Computed values

At the r2SCAN+rVV10 with HSE06 band edges level, hexagonal NbN (10-10)/hexagonal perovskite Ba₅Nb₄O₁₅ (0001) (remark: this method failed a lab check: a barrier's change between two metals on one substrate) shows an n-SBH of 2.98 eV and a p-SBH of 1.12 eV.

At the r2SCAN+rVV10 level, the cubic TiN (100)/thortveitite-type Lu₂Si₂O₇ (010) interface shows a shortest interatomic distance across the interface of 2.24 Å and an interface dipole potential step ΔV of 0.545 eV.